Calculations on a Zn atom (bonded to 4 O; 3.21 Å from the defect) at interstitial H (charge -1; as H on metal; nearest metals Zn at 1.7 Å, In at 2.0 Å, Ga at 2.4 Å, Zn at 3.0 Å and Ga at 3.1 Å) in a-InGaZnO4 (cooling rate 3 K/ps) with HSE06 on r2SCAN geometries (remark: such values missed their lab check; a learned potential made the glass; usually not the lowest form at this charge) yield a quadrupole coupling C_Q of ⁶⁷Zn of 12.7 MHz.